Si(100)-(2×1)-H phase with all dimers doubly occupied as H–Si–Si–H, loss peak (mostly the Si-H stretch of SiH bonded to three Si) in the infrared difference spectrum (after less before, reacting groups only, field normal to the surface, 20 cm-1 line width) of the step Si-H* + HfCl4 → Si-Cl* + HfHCl3, 1.2 nm² cell by r2SCAN+rVV10 (remark: the product may have lower forms) => harmonic vibrational frequency 2156 cm-1
amorphous SiO₂ surface with 4.1 OH groups per nm², band of the Si-O stretch of OH bonded to Si (mixed with the motion of the slab's own bonds; one mode per cell) at the reacting site before the step O-H* + O-SiCl3* → (O)2SiCl2* + HCl (earlier: SiCl4 binds at O-H and loses Cl as HCl), 1.5 nm² cell by r2SCAN+rVV10 (remark: such values missed their lab check in r2SCAN+rVV10; one small patch, and a learned potential made the glass) => harmonic vibrational frequency 936 cm-1, harmonic vibrational frequency upon H-to-D isotopic substitution 927 cm-1